Computed values

The Hᵢ defect in rhombohedral perovskite LaAlO₃ was studied in HSE06 (remark: shallow levels aren't counted), where its most positive stable charge state equals 1 e and its lower limit of the stable charge-state range equals -1 e.